Computed values

PET-OMat-S+D3(BJ) (machine-learned potential) gives RbLiTe [P-6m2, hexagonal] an E_f of -1.02 eV per atom.
HSE06 hybrid DFT gives PtAg2Cu3 [P-6m2, hexagonal] an E_f of 0.00 eV per atom.
LAK gives Mg2NbRh4In [P4/mmm, tetragonal] an E_f of -0.62 eV per atom.
r²SCAN+SOC gives Cd2HgSnS4 [Pmm2, orthorhombic] an E_f of -0.48 eV per atom.
PET-MAD-S 1.6 (machine-learned potential) predicts that CsPbBiCl6 [P312, trigonal] has an E_f of -1.52 eV per atom.
MACE-MPA-0 (machine-learned potential) gives Mg4SSeTe2 [R3m, rhombohedral] an E_f of -1.08 eV per atom.
PET-OMAD-S (machine-learned potential) gives MoNb2N3 [Cm, monoclinic] an E_f of -1.10 eV per atom.
SevenNet-0 (machine-learned potential) predicts that TaPSe [Immm] has an E_f of -0.71 eV per atom.
TPSS gives LiAgCdSiSe3Te [P1, triclinic] (remark: doubtful: it includes the strain energy of another functional's geometry) an E_f of -0.51 eV per atom.
DFT (PBEsol) predicts that CuGeBiTe [R3m, rhombohedral] has an E_f of 0.07 eV per atom.
PET-OMat-S (machine-learned potential) gives Co4Ni2Pt3 [C2/m, monoclinic] an E_f of -0.01 eV per atom.
DFT (PBEsol) gives BaAg2GeS2Te2 [C2, monoclinic] an E_f of -0.61 eV per atom.
r²SCAN+D3(BJ)-ATM+SOC gives BiInS3 [Cmc21, orthorhombic] an E_f of -0.57 eV per atom.
r²SCAN+rVV10 gives Sr2AuO4 [I4/mmm] an E_f of -1.89 eV per atom.
DFT (PBEsol) predicts that Pt2NiAl3 [R3m, rhombohedral] has an E_f of -0.63 eV per atom.
DFT-LDA gives Ti2MoSi6 [C222, orthorhombic] (remark: doubtful: it includes the strain energy of another functional's geometry) an E_f of -0.65 eV per atom.
SCAN+rVV10 predicts that GaSb4P2As3 [I-4m2, tetragonal] has an E_f of 0.23 eV per atom.
RPA@r²SCAN gives MgYNO [P4/mmm, tetragonal] an E_f of -2.33 eV per atom.
SOGGA gives Y2C [P-3m1, trigonal] an E_f of -0.28 eV per atom.
r²SCAN+D3(BJ)-ATM predicts that SrCaZr2N4 [P4mm] has an E_f of -1.60 eV per atom.
HSE06 hybrid DFT gives KGaSi [P63/mmc, hexagonal] an E_f of -0.12 eV per atom.
rev-vdW-DF2 gives YGaSe3 [P3m1, trigonal] an E_f of -1.23 eV per atom.
PET-OMat-S (machine-learned potential) predicts that ZnSiN2 [R3m, rhombohedral] has an E_f of -0.53 eV per atom.
DFT (PBEsol) gives KNaZn2As2 [P-3m1, trigonal] an E_f of -0.41 eV per atom.
optPBE-vdW gives Pt4Pd4MgCd [C2/m] an E_f of -0.28 eV per atom.
PET-MAD-S 1.6 (machine-learned potential) gives ScTiB4 [P6/mmm, hexagonal] an E_f of -1.04 eV per atom.
DFT-LDA predicts that MgCd3TeS2Se [Pm, monoclinic] has an E_f of -0.71 eV per atom.
LAK predicts that MgLa2SiO6 [I4/m, tetragonal] (remark: doubtful: it includes the strain energy of another functional's geometry) has an E_f of -3.47 eV per atom.
r2SCAN meta-GGA predicts that TiSi3C4 [Pmm2] has an E_f of -0.26 eV per atom.
PET-OMat-S (machine-learned potential) predicts that BaPt2P4 [Immm, orthorhombic] has an E_f of -0.70 eV per atom.
optB88-vdW predicts that PtCu2Al [Pmm2, orthorhombic] has an E_f of -0.44 eV per atom.
r²SCAN+D3(BJ)-ATM predicts that ZnSiSe3 [R-3, rhombohedral] (remark: doubtful: it includes the strain energy of another functional's geometry) has an E_f of -0.45 eV per atom.